Calculated properties

| Formula | Space group | Functional | Result | observed |
|---|---|---|---|---|
| CuLa3O2S3 | Pnma | DFT-r2SCAN | crystal cohesive energy 6.05 eV atom⁻¹ | - |
| hexagonal close-packed zinc | - | AM05 | lattice constant a 2.598 Å; cell parameter along the c axis 4.866 Å | a = 2.664, c = 4.946 Å (hexagonal) |
| Pt2Al3 | P-3m1 | DFT (LDA) | V/N 15.5 Å^3/atom | - |
| rubidium tin bromide (RbSn2Br5) | I4/mcm | rVV10 | V/N 32.3 Å^3/atom | - |
| trigonal antimony triiodide | - | r2SCAN+rVV10 | lattice constant a 7.423 Å; cell parameter along the c axis 20.701 Å | a = 7.466, c = 20.89 Å (BiI3 type, rhombohedral, hexagonal axes) |
| RhSb3 | Im-3 | r2SCAN+rVV10 | G (polycrystalline average) 60.7 GPa; effective isotropic Young modulus Y 152 GPa; polycrystalline Poisson's ratio ν 0.251; elastic stiffness constant C11 200 GPa; elastic stiffness constant C12 52.1 GPa; elastic stiffness constant C13 52.1 GPa | - |
| CsCl-type TlBr | Pm-3m | HSEsol | zone-centre transverse optical phonon frequency 35.7 cm^-1 | zone-centre TO phonon = 43 cm⁻¹ (infrared reflectivity oscillator fit) |
| zinc-blende InSb | F-43m | DFT-r2SCAN | lattice constant a 6.556 Å | a = 6.479 Å (298 K) |